Relaxed structures from a DFT study of these cases:
- an O vacancy with added S near the interface of amorphous La2O3 on amorphous SiO2
- an O vacancy near the interface of amorphous La2O3 on amorphous SiO2

They can include metastable forms and reference structures, such as a clean host or a free molecule. Learned potentials proposed many of the starting structures, and made any amorphous part.

A periodic cell (La36O123SSi35, charge +2), relaxed in r2SCAN:
195
Lattice="11 0 0 0 11 0 0 0 26.0342" pbc="T T T"
La 4.88 10.444 0.019
Si 1.378 3.867 0.07
O 4.617 5.75 0.07
O 5.751 8.092 0.266
O 0.934 8.159 0.368
La 1.339 0.844 0.458
O 7.406 10.857 0.581
La 8.727 2.954 0.699
O 9.975 0.421 0.806
O 2.744 3.333 0.838
La 10.348 6.373 0.815
O 0.12 3.313 0.932
O 3.021 10.463 1.117
La 2.822 6.989 1.364
O 6.089 3.205 1.508
O 8.768 4.991 2.125
La 7.239 8.95 2.365
O 5.393 10.516 2.426
O 0.9 6.025 2.576
O 9.546 8.41 2.645
La 6.448 5.259 2.729
O 8.64 2.036 2.807
O 4.083 5.667 2.938
O 1.308 0.912 2.992
La 6.392 1.497 3.329
La 2.722 3.757 3.313
La 10.055 10.984 3.258
O 2.718 8.264 3.38
La 3.17 10.598 3.486
O 6.433 7.439 3.936
O 4.076 2.098 4.083
La 9.663 3.91 4.112
La 0.221 7.544 4.167
O 7.897 10.331 4.308
O 6.98 3.952 4.51
O 0.994 3.608 4.861
La 4.04 7.11 4.918
O 10.064 1.647 5.033
O 0.33 9.816 4.955
O 3.589 4.853 5.602
O 10.019 5.764 5.59
O 6.198 1.301 5.74
La 1.194 1.446 5.826
La 7.489 8.519 5.945
O 1.821 7.316 6.061
O 2.931 10.69 6.072
La 5.367 3.495 6.199
La 8.392 1.051 6.397
La 1.419 5.076 6.748
O 5.328 8.241 6.65
La 1.314 9.32 7.086
O 7.432 10.338 7.544
O 8.662 3.068 7.605
O 1.478 2.761 7.74
O 8.943 7.952 7.732
La 4.925 10.493 7.651
O 10.57 0.23 7.752
La 8.782 5.607 7.756
O 6.249 4.982 7.983
O 5.018 2.049 8.29
O 10.893 5.217 8.575
O 3.007 9.427 8.627
O 2.854 5.364 8.843
La 4.79 6.841 8.96
La 10.527 2.738 9.208
La 9.227 9.845 9.152
La 6.974 2.993 9.336
La 3.148 2.961 9.387
O 5.678 8.985 9.478
O 8.753 1.371 10.109
O 8.576 4.576 10.082
La 1.138 6.048 10.425
O 0.209 8.741 10.5
O 1.087 3.715 10.736
O 2.295 1.22 10.768
La 2.369 9.762 10.808
O 6.051 6.473 11.032
O 3.147 7.391 11.054
O 8.534 9.777 11.447
O 4.074 3.822 11.613
La 6.465 8.674 11.577
O 6.597 2.824 11.719
S 5.074 0.115 11.772
La 7.98 5.263 12.152
La 8.363 1.116 12.308
La 1.913 2.637 12.58
Si 5.336 3.395 12.557
O 10.61 6.299 12.633
La 10.213 8.763 12.747
La 4.127 6.238 12.798
O 10.966 1.476 12.995
O 1.508 9.67 13.102
O 1.889 5.11 13.155
O 8.841 3.345 13.269
O 5.867 4.708 13.322
O 8.111 7.556 13.345
O 4.654 2.343 13.652
Si 4.804 0.719 13.752
Si 0.53 5.68 13.825
O 5.614 7.832 13.826
O 9.515 10.703 14.072
O 3.391 0.195 14.334
Si 10.606 0.827 14.45
Si 2.076 10.226 14.496
O 6.134 0.38 14.629
Si 7.049 7.762 14.577
Si 9.45 3.518 14.747
O 10.736 4.538 14.676
O 0.942 6.907 14.875
O 0.942 0.192 15.176
O 9.967 2.078 15.32
O 3.501 6.381 15.42
O 2.539 8.943 15.381
O 7.344 9.158 15.364
O 8.258 4.144 15.67
O 7.284 6.6 15.682
Si 2.216 7.406 15.753
Si 6.702 10.52 15.915
O 5.602 4.726 16.225
Si 7.19 5.147 16.37
Si 4.197 5.413 16.604
O 7.805 0.374 16.729
O 3.05 4.32 16.937
O 5.425 10.237 16.864
O 2.054 7.361 17.361
O 0.943 2.888 17.746
O 4.436 6.407 17.86
O 7.588 5.179 17.953
Si 8.27 1.154 18.066
O 9.878 1.33 18.148
O 7.552 2.602 18.159
Si 2.352 3.543 18.177
Si 3.304 7.439 18.418
Si 5.172 9.889 18.422
O 3.902 8.915 18.528
O 3.398 2.396 18.618
Si 10.734 2.555 18.779
O 9.737 3.834 18.929
Si 8.116 3.952 18.873
O 6.527 9.186 19.016
O 4.825 0.247 19.234
O 7.835 0.38 19.409
O 1.951 4.545 19.396
Si 3.755 1.321 19.768
O 2.83 6.954 19.858
Si 7.58 9.921 20.015
O 0.358 2.186 20.239
O 2.42 0.545 20.256
O 9.024 9.215 20.262
O 7.566 4.06 20.392
Si 2.494 5.536 20.547
O 4.389 2.172 21.001
Si 1.095 1.005 21.079
O 3.838 4.834 21.106
O 0.318 8.204 21.238
O 0.037 10.8 21.174
Si 10.245 9.411 21.334
O 6.766 10.078 21.4
O 1.476 5.923 21.761
Si 4.384 3.533 21.867
Si 7.431 3.809 21.971
Si 1.324 7.471 22.275
O 2.853 8.078 22.289
O 5.863 3.848 22.406
O 1.631 1.515 22.527
O 8.005 2.353 22.452
O 8.143 5 22.787
O 9.549 9.41 22.788
Si 6.296 10.047 22.907
O 3.487 3.318 23.211
O 4.747 9.659 23.187
Si 3.864 8.325 23.501
O 6.398 0.513 23.59
Si 7.57 1.631 23.846
Si 2.451 2.157 23.765
O 0.814 7.742 23.79
O 7.168 8.978 23.75
O 4.894 7.138 23.86
Si 8.755 8.681 23.96
O 9.02 7.107 24.058
Si 8.329 5.643 24.251
O 8.818 0.852 24.558
O 1.354 2.931 24.709
O 3.372 1.296 24.789
O 0.968 10.31 24.783
O 7.004 2.694 24.895
O 3.038 8.62 24.888
O 6.901 5.918 25.012
Si 1.331 8.789 24.977
O 9.254 4.835 25.257
Si 5.565 6.803 25.326
O 9.158 9.293 25.405
La 4.881 3.476 25.637
O 1.401 5.445 25.9
Si 8.838 10.833 25.869

A periodic cell (La36O123SSi35, charge -2), relaxed in r2SCAN:
195
Lattice="11 0 0 0 11 0 0 0 26.0342" pbc="T T T"
Si 1.425 3.861 0.055
O 5.654 8.12 0.17
O 0.953 8.226 0.267
O 7.403 10.803 0.43
La 1.306 0.812 0.469
O 9.953 0.374 0.825
La 8.778 2.982 0.796
O 2.781 3.314 0.839
O 0.173 3.234 0.873
La 10.403 6.444 0.898
O 3.019 10.397 1
La 2.893 7.217 1.349
O 6.209 3.336 1.494
O 8.948 4.905 2.236
O 5.403 10.765 2.262
O 9.406 8.157 2.441
La 7.193 9.047 2.365
O 1.067 6.221 2.536
La 6.575 5.45 2.719
O 4.189 5.814 2.846
O 1.234 0.679 2.866
O 8.683 2.002 2.879
La 2.722 4.108 3.314
O 3.035 8.448 3.283
La 6.457 1.605 3.442
La 3.263 10.707 3.387
La 10.052 10.934 3.369
O 6.42 7.545 3.959
O 7.773 10.379 4.119
O 3.797 2.22 4.252
La 9.534 3.808 4.322
La 10.895 7.309 4.309
O 6.915 4.119 4.38
O 0.943 3.97 4.822
La 4.055 7.253 4.949
O 10.388 1.565 5.052
O 10.404 9.382 5.245
O 9.551 5.847 5.549
La 1.608 1.756 5.627
O 3.633 5.015 5.566
O 6.732 1.706 5.676
O 2.553 10.633 5.791
O 1.702 7.346 5.925
La 7.573 8.478 5.977
La 5.411 3.553 6.194
La 8.717 0.908 6.521
O 5.355 8.164 6.741
La 1.63 5.17 6.919
La 1.121 9.369 7.049
O 7.396 10.302 7.507
O 1.589 2.754 7.722
O 8.995 2.902 7.76
La 8.929 5.516 7.928
O 8.629 7.79 7.916
O 6.413 4.891 7.976
O 5.022 2.143 8.091
La 5.021 10.285 8.066
O 10.492 10.995 8.126
O 0.14 5.89 8.55
O 2.872 9.418 8.625
O 3.091 5.239 8.847
La 5.09 6.619 8.976
La 7.113 2.821 9.29
La 8.892 9.615 9.34
La 10.787 2.122 9.409
La 3.259 2.829 9.394
O 6.027 8.714 9.493
O 8.5 4.599 10.117
O 8.703 1.254 10.298
O 1.749 1.143 10.517
La 1.187 6.021 10.52
O 1.13 3.734 10.694
O 10.924 8.756 10.67
S 4.93 0.335 10.845
La 2.153 9.801 10.779
O 5.962 6.466 11.208
O 3.113 7.484 11.231
O 6.572 2.933 11.647
O 4.056 3.876 11.601
La 6.061 8.825 11.703
O 8.195 9.716 11.653
La 7.887 5.219 12.156
La 7.953 1.028 12.421
La 2.041 2.552 12.499
Si 5.292 3.361 12.544
O 10.637 6.283 12.658
La 4.089 6.178 12.836
La 10.049 8.749 12.816
O 1.302 9.674 13.119
O 0.171 1.665 13.238
O 8.731 3.228 13.342
O 1.852 4.985 13.284
O 5.805 4.625 13.412
O 8.045 7.404 13.424
O 4.61 2.217 13.478
Si 0.491 5.628 13.868
O 5.533 7.767 13.984
O 9.455 10.879 13.998
O 3.234 0.215 14.115
Si 10.589 0.9 14.523
Si 1.97 10.252 14.46
O 6.004 0.311 14.587
Si 7.007 7.713 14.625
O 10.591 4.581 14.733
Si 9.371 3.492 14.783
Si 4.46 1.226 14.87
O 0.909 6.861 14.93
O 0.809 0.084 15.291
O 2.507 8.948 15.319
O 7.396 9.162 15.291
O 3.47 6.39 15.45
O 9.911 2.101 15.454
O 8.182 4.141 15.713
Si 2.189 7.431 15.735
O 7.245 6.646 15.84
Si 6.668 10.493 15.829
O 5.572 4.731 16.294
Si 7.155 5.156 16.424
Si 4.171 5.439 16.618
O 7.762 0.361 16.68
O 5.479 10.067 16.863
O 3.012 4.37 16.986
O 2.043 7.431 17.358
O 0.974 2.812 17.743
O 4.426 6.447 17.866
Si 8.262 1.13 17.996
O 7.583 5.164 18.011
O 9.875 1.276 18.134
O 7.569 2.584 18.15
Si 2.353 3.521 18.182
Si 3.281 7.461 18.414
Si 5.195 9.847 18.422
O 3.44 2.429 18.648
O 3.893 8.924 18.615
Si 10.745 2.494 18.75
O 9.769 3.79 18.896
Si 8.146 3.919 18.871
O 6.52 9.133 19.079
O 4.873 0.246 19.184
O 7.825 0.355 19.339
O 1.897 4.488 19.421
Si 3.813 1.315 19.746
O 2.787 6.909 19.826
Si 7.614 9.915 19.985
O 2.474 0.54 20.23
O 0.357 2.124 20.219
O 9.071 9.218 20.178
O 7.644 4.025 20.405
Si 2.493 5.493 20.529
O 4.465 2.14 20.991
O 3.86 4.794 21.038
Si 1.145 0.978 21.062
O 0.121 10.74 21.15
O 0.314 8.143 21.152
Si 10.277 9.379 21.273
O 6.884 10.144 21.399
Si 4.424 3.517 21.84
O 1.511 5.898 21.766
Si 7.473 3.787 21.983
Si 1.343 7.467 22.213
O 2.854 8.114 22.176
O 5.897 3.867 22.364
O 1.678 1.515 22.494
O 8.024 2.327 22.45
O 9.547 9.384 22.702
O 8.189 4.958 22.813
Si 6.336 10.074 22.878
O 4.773 9.69 23.025
O 3.517 3.318 23.164
Si 3.873 8.379 23.386
O 6.421 0.523 23.589
O 4.898 7.186 23.73
O 0.821 7.78 23.705
O 7.185 8.985 23.715
Si 2.499 2.155 23.75
Si 7.608 1.629 23.869
Si 8.774 8.675 23.905
O 9.02 7.1 23.964
Si 8.324 5.659 24.267
O 8.879 0.84 24.513
O 3.431 1.29 24.742
O 1.41 2.937 24.673
O 3.04 8.692 24.748
O 0.957 10.362 24.661
O 7.045 2.696 24.903
O 6.866 5.971 24.944
Si 1.338 8.85 24.882
Si 5.507 6.836 25.227
O 9.208 4.897 25.331
O 9.23 9.29 25.32
La 4.922 3.512 25.733
Si 8.87 10.811 25.825
O 1.417 5.432 25.89
O 4.527 5.781 25.941
La 4.904 10.52 25.994

A periodic cell (La36O123SSi35, charge +1, net moment 1 μB), relaxed in r2SCAN:
195
Lattice="11 0 0 0 11 0 0 0 26.0342" pbc="T T T"
O 4.594 5.739 0.035
La 4.908 10.433 0.045
Si 1.367 3.874 0.06
O 5.734 8.077 0.269
O 0.936 8.174 0.36
La 1.338 0.85 0.469
O 7.411 10.817 0.563
La 8.717 2.95 0.73
O 9.973 0.419 0.803
O 2.735 3.33 0.823
O 0.119 3.301 0.922
La 10.339 6.394 0.853
O 3.033 10.464 1.105
La 2.82 7.002 1.366
O 6.1 3.203 1.515
O 8.77 4.96 2.15
La 7.255 8.938 2.415
O 5.4 10.521 2.436
O 0.915 6.055 2.564
O 9.543 8.323 2.589
O 8.612 2.001 2.818
La 6.456 5.245 2.758
O 4.101 5.684 2.923
O 1.288 0.876 2.96
La 2.712 3.78 3.297
La 10.045 10.997 3.271
La 6.367 1.491 3.404
O 2.748 8.281 3.379
La 3.165 10.609 3.467
O 6.448 7.417 3.969
O 4.056 2.145 4.061
La 9.64 3.876 4.154
La 0.199 7.529 4.175
O 7.92 10.254 4.343
O 6.958 3.915 4.526
O 0.979 3.625 4.846
La 4.058 7.101 4.911
O 10.084 1.62 5.03
O 0.311 9.787 4.995
O 3.583 4.883 5.609
O 9.979 5.778 5.588
O 6.205 1.252 5.809
La 1.204 1.471 5.787
La 7.526 8.473 6.001
O 1.824 7.325 6.052
O 2.985 10.708 6.077
La 5.309 3.419 6.17
La 8.422 1.001 6.444
La 1.412 5.083 6.724
O 5.38 8.159 6.719
La 1.365 9.351 7.027
La 4.989 10.594 7.521
O 8.695 3.048 7.615
O 7.426 10.258 7.618
O 1.513 2.773 7.706
O 10.658 0.224 7.785
La 8.786 5.577 7.761
O 8.957 7.912 7.829
O 6.2 4.909 7.999
O 4.991 1.983 8.308
O 10.892 5.182 8.56
O 3.122 9.18 8.574
O 2.846 5.377 8.838
La 4.71 6.807 8.874
La 10.564 2.698 9.18
La 9.337 9.84 9.154
La 6.969 3 9.304
La 3.152 2.955 9.365
O 5.113 9.151 9.613
O 8.78 1.355 10.104
O 8.559 4.582 10.091
La 1.102 6.04 10.401
O 0.259 8.774 10.522
O 2.284 1.18 10.689
O 1.092 3.717 10.729
La 2.502 9.757 10.799
O 6.044 6.534 10.945
O 3.072 7.341 11.111
O 8.518 9.743 11.413
La 6.442 8.66 11.544
O 4.074 3.813 11.607
O 6.592 2.817 11.7
S 5.111 0.103 11.904
La 7.992 5.268 12.117
La 8.347 1.112 12.275
La 1.921 2.582 12.514
Si 5.344 3.4 12.546
O 10.629 6.304 12.628
La 10.253 8.781 12.709
La 4.09 6.213 12.786
O 10.948 1.491 12.986
O 1.577 9.748 13.072
O 1.881 5.053 13.205
O 8.829 3.348 13.255
O 5.882 4.733 13.277
O 8.12 7.582 13.317
O 4.669 2.392 13.687
Si 4.822 0.772 13.84
Si 0.526 5.668 13.83
O 5.624 7.833 13.766
O 9.512 10.702 14.053
O 3.405 0.255 14.43
Si 10.591 0.836 14.435
Si 7.051 7.773 14.539
Si 2.093 10.271 14.497
O 6.144 0.476 14.742
Si 9.426 3.523 14.735
O 10.684 4.575 14.699
O 0.945 6.916 14.865
O 0.925 0.204 15.168
O 9.945 2.083 15.313
O 7.314 9.172 15.332
O 3.501 6.409 15.416
O 2.526 8.966 15.372
O 8.222 4.133 15.657
O 7.277 6.612 15.657
Si 2.211 7.43 15.742
Si 6.71 10.524 15.946
O 5.588 4.746 16.212
Si 7.177 5.159 16.35
Si 4.187 5.436 16.596
O 7.837 0.319 16.785
O 3.04 4.344 16.937
O 5.431 10.217 16.888
O 2.053 7.387 17.353
O 0.95 2.887 17.75
O 7.578 5.179 17.937
O 4.431 6.425 17.856
Si 8.283 1.147 18.094
O 9.89 1.329 18.171
O 7.562 2.596 18.154
Si 2.357 3.551 18.174
Si 3.296 7.452 18.417
Si 5.175 9.891 18.446
O 3.412 2.408 18.604
O 3.901 8.923 18.559
Si 10.739 2.567 18.784
O 9.74 3.846 18.909
Si 8.117 3.956 18.86
O 6.533 9.196 19.038
O 4.829 0.257 19.244
O 7.84 0.4 19.45
O 1.952 4.542 19.401
Si 3.755 1.336 19.764
O 2.813 6.955 19.849
Si 7.591 9.93 20.033
O 2.413 0.566 20.236
O 9.038 9.222 20.247
O 0.355 2.207 20.25
O 7.58 4.061 20.384
Si 2.489 5.541 20.549
O 4.383 2.189 20.995
Si 1.096 1.019 21.08
O 3.84 4.849 21.103
O 0.327 8.215 21.227
O 0.041 10.811 21.169
Si 10.253 9.418 21.329
O 6.785 10.072 21.419
O 1.471 5.929 21.759
Si 4.384 3.547 21.868
Si 7.439 3.806 21.968
Si 1.326 7.48 22.274
O 2.857 8.079 22.279
O 8.003 2.347 22.445
O 5.869 3.857 22.388
O 1.645 1.522 22.521
O 8.154 4.989 22.789
O 9.54 9.411 22.771
Si 6.298 10.055 22.922
O 3.486 3.332 23.205
O 4.747 9.664 23.171
Si 3.865 8.332 23.497
O 6.389 0.526 23.588
Si 7.573 1.633 23.849
Si 2.457 2.168 23.768
O 4.901 7.148 23.846
O 0.81 7.759 23.781
O 7.171 8.995 23.773
O 9.012 7.105 24.024
Si 8.759 8.681 23.954
Si 8.33 5.642 24.255
O 8.815 0.837 24.547
O 1.348 2.939 24.694
O 3.381 1.31 24.784
O 0.976 10.324 24.767
O 7.013 2.7 24.893
O 3.037 8.624 24.877
O 6.896 5.923 25
Si 1.331 8.804 24.974
O 9.246 4.847 25.273
Si 5.554 6.797 25.319
O 9.192 9.287 25.39
La 4.881 3.462 25.668
O 1.39 5.45 25.892
Si 8.847 10.82 25.864

A periodic cell (La36O123SSi35, charge +2), relaxed in r2SCAN:
195
Lattice="11 0 0 0 11 0 0 0 26.0342" pbc="T T T"
La 4.931 10.45 0.011
Si 1.382 3.867 0.055
O 4.621 5.748 0.082
O 5.745 8.093 0.283
O 0.935 8.171 0.352
La 1.35 0.839 0.451
O 7.426 10.819 0.56
La 8.734 2.942 0.724
O 9.982 0.429 0.805
O 2.751 3.321 0.815
La 10.369 6.368 0.82
O 0.132 3.319 0.933
O 3.055 10.452 1.088
La 2.831 7.042 1.356
O 6.078 3.219 1.523
O 8.786 4.972 2.144
La 7.264 8.975 2.425
O 5.419 10.563 2.439
O 0.936 6.073 2.551
O 9.558 8.401 2.635
La 6.459 5.283 2.71
O 8.609 2.006 2.831
O 4.112 5.723 2.943
O 1.296 0.858 2.963
La 2.73 3.833 3.259
La 10.054 10.996 3.264
La 6.367 1.543 3.392
O 2.732 8.304 3.385
La 3.192 10.61 3.428
O 6.451 7.446 3.974
O 4.017 2.184 4.128
La 9.644 3.9 4.143
La 0.207 7.543 4.164
O 7.93 10.275 4.388
O 6.942 3.944 4.495
O 1.005 3.686 4.811
La 4.071 7.138 4.915
O 10.137 1.65 5.025
O 0.292 9.793 5.048
O 9.979 5.791 5.597
La 1.283 1.531 5.692
O 3.607 4.954 5.657
O 6.222 1.261 5.826
La 7.543 8.457 6.007
O 1.816 7.369 6.084
O 3 10.711 6.059
La 5.322 3.469 6.151
La 8.484 0.965 6.418
La 1.418 5.11 6.721
O 5.417 8.123 6.759
La 1.355 9.399 7.007
La 5.036 10.738 7.365
O 8.712 3.018 7.613
O 1.537 2.772 7.67
O 7.411 10.282 7.652
O 10.654 0.192 7.825
La 8.806 5.569 7.774
O 8.933 7.902 7.858
O 6.19 4.902 8.015
O 4.982 1.994 8.277
O 10.908 5.176 8.564
O 3.305 9.061 8.612
La 4.742 6.731 8.82
O 2.871 5.367 8.85
La 10.597 2.648 9.153
La 9.322 9.823 9.185
La 7 2.95 9.288
La 3.153 2.952 9.357
O 4.502 9.324 9.441
O 8.805 1.339 10.126
O 8.547 4.567 10.082
La 1.099 6.028 10.416
O 0.232 8.761 10.544
O 2.235 1.166 10.665
O 1.092 3.706 10.721
La 2.425 9.783 10.841
O 6.066 6.638 10.88
O 3.036 7.345 11.167
O 8.491 9.723 11.453
O 4.067 3.806 11.599
O 6.607 2.823 11.679
La 6.462 8.64 11.682
S 5.104 0.105 11.815
La 8.017 5.244 12.109
La 8.371 1.119 12.297
La 1.907 2.581 12.51
Si 5.353 3.401 12.521
O 10.595 6.28 12.639
La 10.241 8.76 12.75
La 4.044 6.202 12.817
O 10.944 1.486 12.992
O 1.55 9.745 13.08
O 5.88 4.75 13.231
O 1.852 5.038 13.207
O 8.832 3.35 13.272
O 8.087 7.583 13.334
O 4.71 2.368 13.656
Si 4.844 0.745 13.78
Si 0.502 5.659 13.845
O 5.615 7.819 13.818
O 9.535 10.686 14.071
O 3.425 0.229 14.367
Si 10.605 0.832 14.45
Si 2.102 10.268 14.496
Si 7.045 7.75 14.593
O 6.165 0.403 14.667
O 10.668 4.578 14.73
Si 9.419 3.515 14.762
O 0.933 6.925 14.851
O 0.956 0.223 15.17
O 9.95 2.074 15.32
O 3.478 6.395 15.41
O 2.529 8.96 15.363
O 7.324 9.146 15.378
O 8.203 4.097 15.68
O 7.295 6.579 15.678
Si 2.198 7.426 15.743
Si 6.708 10.518 15.941
O 5.571 4.738 16.199
Si 7.162 5.128 16.373
Si 4.171 5.424 16.597
O 7.822 0.344 16.764
O 3.026 4.333 16.935
O 5.418 10.242 16.874
O 2.04 7.385 17.351
O 0.93 2.895 17.753
O 4.421 6.424 17.844
O 7.551 5.161 17.957
Si 8.27 1.143 18.095
O 9.876 1.331 18.166
O 7.54 2.585 18.179
Si 2.344 3.544 18.177
Si 3.289 7.453 18.411
Si 5.168 9.895 18.433
O 3.893 8.926 18.532
O 3.397 2.395 18.598
Si 10.724 2.565 18.791
O 9.719 3.839 18.93
Si 8.096 3.943 18.884
O 6.525 9.187 19.014
O 4.825 0.252 19.244
O 7.837 0.374 19.44
O 1.957 4.538 19.405
Si 3.748 1.329 19.763
O 2.816 6.955 19.845
Si 7.587 9.903 20.019
O 2.409 0.556 20.24
O 0.35 2.199 20.25
O 9.035 9.198 20.241
O 7.553 4.061 20.403
Si 2.499 5.539 20.547
O 4.376 2.189 20.991
Si 1.088 1.008 21.077
O 3.854 4.854 21.1
O 0.342 8.21 21.218
O 0.03 10.803 21.161
Si 10.254 9.403 21.317
O 6.779 10.034 21.408
O 1.481 5.923 21.759
Si 4.378 3.544 21.867
Si 7.424 3.808 21.985
Si 1.337 7.475 22.267
O 2.873 8.067 22.284
O 5.856 3.838 22.421
O 1.634 1.507 22.523
O 8.008 2.356 22.46
O 8.131 5.001 22.8
O 9.549 9.388 22.765
Si 6.313 10.03 22.917
O 3.466 3.336 23.198
O 4.764 9.648 23.195
Si 3.876 8.315 23.505
O 6.413 0.504 23.582
Si 2.452 2.159 23.759
O 0.816 7.755 23.774
O 7.186 8.973 23.774
Si 7.582 1.623 23.851
O 4.908 7.131 23.87
Si 8.776 8.67 23.959
O 9.034 7.095 24.063
Si 8.334 5.636 24.267
O 8.835 0.841 24.549
O 1.345 2.92 24.702
O 3.388 1.308 24.773
O 0.986 10.321 24.764
O 7.01 2.671 24.912
O 3.041 8.611 24.882
O 6.911 5.921 25.037
Si 1.336 8.798 24.963
O 9.255 4.82 25.267
Si 5.571 6.804 25.342
O 9.21 9.29 25.389
La 4.888 3.477 25.635
O 1.416 5.444 25.884
Si 8.862 10.821 25.86

A periodic cell (La36O123SSi35), relaxed in r2SCAN:
195
Lattice="11 0 0 0 11 0 0 0 26.0342" pbc="T T T"
Si 1.353 3.882 0.058
La 4.888 10.437 0.059
O 5.71 8.08 0.242
O 0.931 8.188 0.346
La 1.332 0.858 0.477
O 7.4 10.833 0.546
La 8.704 2.966 0.741
O 9.965 0.422 0.796
O 2.723 3.339 0.815
O 0.108 3.293 0.912
La 10.318 6.424 0.877
O 3.009 10.447 1.098
La 2.805 7.002 1.365
O 6.102 3.231 1.511
O 8.772 4.967 2.144
La 7.258 8.951 2.4
O 5.383 10.527 2.419
O 0.897 6.061 2.566
O 9.532 8.278 2.557
O 8.615 2.026 2.821
La 6.471 5.27 2.787
O 1.302 0.909 2.933
O 4.104 5.697 2.894
La 10.053 0.02 3.278
La 2.734 3.783 3.305
La 6.368 1.493 3.412
O 2.718 8.277 3.371
La 3.148 10.609 3.486
O 4.061 2.137 4.049
O 6.435 7.446 3.951
La 9.681 3.897 4.147
La 0.217 7.554 4.192
O 7.911 10.271 4.284
O 6.981 3.986 4.546
O 1.015 3.629 4.854
La 4.041 7.118 4.914
O 0.316 9.818 4.931
O 10.117 1.643 5.023
O 3.599 4.887 5.587
O 10.018 5.763 5.587
O 6.28 1.363 5.759
La 1.236 1.478 5.797
La 7.498 8.512 5.983
O 2.978 10.707 6.037
O 1.83 7.329 6.064
La 5.336 3.442 6.195
La 8.448 1.048 6.449
La 1.443 5.089 6.745
O 5.32 8.211 6.675
La 1.341 9.376 7.058
O 7.446 10.282 7.524
O 8.727 3.073 7.642
O 1.506 2.766 7.727
La 4.955 10.482 7.67
O 10.614 0.194 7.813
La 8.812 5.59 7.754
O 8.975 7.927 7.751
O 6.264 4.955 8.004
O 5.013 2.023 8.325
O 10.914 5.208 8.572
O 3.004 9.509 8.642
O 2.869 5.356 8.854
La 4.825 6.82 8.94
La 9.226 9.819 9.141
La 10.569 2.711 9.215
La 6.984 3.019 9.327
La 3.154 2.953 9.388
O 5.734 8.905 9.499
O 8.756 1.368 10.113
O 8.575 4.59 10.119
La 1.131 6.066 10.396
O 0.202 8.71 10.534
O 2.222 1.235 10.745
O 1.072 3.754 10.76
La 2.363 9.794 10.786
O 6.028 6.418 11.067
O 3.139 7.398 11.066
O 8.543 9.775 11.462
O 4.069 3.801 11.633
La 6.468 8.649 11.55
O 6.592 2.816 11.724
S 5.08 0.087 11.783
La 7.969 5.247 12.15
La 8.352 1.096 12.288
La 1.896 2.621 12.544
Si 5.334 3.377 12.573
O 10.627 6.291 12.648
La 10.221 8.752 12.736
La 4.131 6.224 12.762
O 10.941 1.463 13.002
O 1.509 9.676 13.113
O 1.902 5.084 13.213
O 8.826 3.323 13.29
O 5.858 4.681 13.357
O 8.122 7.542 13.364
Si 4.811 0.696 13.747
O 4.66 2.319 13.67
Si 0.534 5.664 13.838
O 5.61 7.811 13.846
O 9.51 10.687 14.107
O 3.41 0.171 14.363
Si 10.598 0.818 14.457
Si 2.077 10.228 14.502
O 6.143 0.371 14.637
Si 7.048 7.748 14.576
O 10.716 4.54 14.697
Si 9.445 3.505 14.756
O 0.934 6.894 14.901
O 0.948 0.202 15.184
O 9.973 2.072 15.343
O 3.505 6.387 15.43
O 2.521 8.944 15.403
O 7.34 9.136 15.388
O 8.255 4.122 15.696
O 7.287 6.59 15.696
Si 2.212 7.402 15.756
Si 6.707 10.509 15.91
O 5.601 4.715 16.244
Si 7.19 5.138 16.372
Si 4.199 5.418 16.601
O 7.808 0.363 16.735
O 3.05 4.327 16.946
O 5.427 10.241 16.869
O 2.055 7.354 17.37
O 0.947 2.882 17.751
O 4.443 6.407 17.863
O 7.586 5.179 17.961
Si 8.27 1.151 18.062
O 9.879 1.325 18.157
O 7.556 2.6 18.16
Si 2.353 3.547 18.18
Si 3.308 7.436 18.415
Si 5.172 9.89 18.42
O 3.903 8.915 18.531
O 3.4 2.401 18.621
Si 10.735 2.552 18.779
O 9.742 3.833 18.923
Si 8.119 3.951 18.873
O 6.525 9.186 19.017
O 4.822 0.246 19.235
O 7.828 0.386 19.407
O 1.944 4.546 19.399
Si 3.754 1.322 19.77
O 2.837 6.951 19.856
Si 7.582 9.924 20.01
O 2.416 0.547 20.247
O 0.355 2.186 20.241
O 9.031 9.221 20.23
O 7.578 4.06 20.392
Si 2.495 5.538 20.549
O 4.391 2.171 21
Si 1.096 1.006 21.083
O 3.84 4.829 21.093
O 0.307 8.199 21.214
O 0.04 10.796 21.164
Si 10.241 9.41 21.319
O 6.782 10.08 21.397
O 1.477 5.931 21.757
Si 4.383 3.533 21.869
Si 7.437 3.809 21.975
Si 1.317 7.484 22.266
O 2.839 8.102 22.256
O 8.011 2.354 22.444
O 5.865 3.851 22.387
O 1.637 1.52 22.52
O 8.147 4.996 22.788
O 9.523 9.411 22.756
Si 6.285 10.073 22.9
O 4.731 9.688 23.126
O 3.478 3.326 23.198
Si 3.854 8.358 23.469
O 6.381 0.545 23.559
Si 7.568 1.64 23.846
Si 2.447 2.168 23.773
O 4.895 7.177 23.805
O 0.801 7.768 23.768
O 7.154 9.016 23.757
Si 8.739 8.692 23.946
O 8.983 7.117 24.01
Si 8.31 5.653 24.257
O 8.81 0.836 24.532
O 1.339 2.949 24.686
O 0.961 10.337 24.748
O 3.371 1.311 24.785
O 3.029 8.645 24.849
O 7.005 2.706 24.887
O 6.864 5.926 24.979
Si 1.323 8.82 24.962
O 9.225 4.867 25.278
Si 5.523 6.808 25.286
O 9.177 9.295 25.379
La 4.875 3.475 25.687
O 1.367 5.457 25.891
Si 8.838 10.831 25.857
O 4.539 5.754 26.005
